Computed values

When a metal with a share of the trapped electrons at an O vacancy holding one H (charge -1; with two electrons trapped on metals) in a-InGaZnO4 is calculated with r²SCAN ΔSCF (remark: not checked against measurements; a learned potential made the glass; without the cell's charged background, about 0.2 eV higher per unit of positive charge; some sites may ionize in a larger cell; some sites aren't minima in HSE06; some sites include a lasting rearrangement of the glass; most sites are probably less stable than at charge +1), the core-level Ga 2p binding-energy shift (relative to its element's mean in the defect-free film, mean over 25 sites where that is Ga) is -0.53 eV, the core-level Ga 2p binding-energy shift (relative to its element's mean in the defect-free film, lowest of 25 sites where that is Ga) is -1.06 eV, the core-level Ga 2p binding-energy shift (relative to its element's mean in the defect-free film, highest of 25 sites where that is Ga) is -0.01 eV, the core-level In 3d binding-energy shift (relative to its element's mean in the defect-free film, mean over 36 sites where that is In) is -0.40 eV, the core-level In 3d binding-energy shift (relative to its element's mean in the defect-free film, lowest of 36 sites where that is In) is -1.02 eV and the core-level In 3d binding-energy shift (relative to its element's mean in the defect-free film, highest of 36 sites where that is In) is 0.39 eV.